First-principles data

Task: estimate the LAK on r2SCAN geometries result for a Ga atom (bonded to 4 O; 3.75 Å from the defect) at an O vacancy (charge +2; the missing O was bonded to 3 In; nearest metals In at 2.2 Å, In at 2.3 Å, In at 2.4 Å, Zn at 2.8 Å and Ga at 3.4 Å) in a-InGaZnO4 model prepared by cooling at 3 K/ps (remark: such values missed their lab check; a learned potential made the glass; includes a lasting rearrangement of the glass).
Answer: quadrupole coupling C_Q of ⁷¹Ga 23.1 MHz